First-principles data

Task: estimate the r2SCAN result for RbBa3O2 in #59.
Answer: transparency bandwidth above the lowest plasmon energy 1.26 eV, hyperbolic bandwidth 0.00 eV, CIELAB chroma C*ab 54, L* 60, red–green coordinate a* 2 and colour coordinate b* 54

Task: estimate the r2SCAN result for NaLi2Sn in Fm-3m.
Answer: transparency bandwidth above the lowest plasmon energy 0.60 eV, hyperbolic bandwidth 0.00 eV, CIELAB chroma C*ab 40, L* 40, red–green coordinate a* 19 and colour coordinate b* -36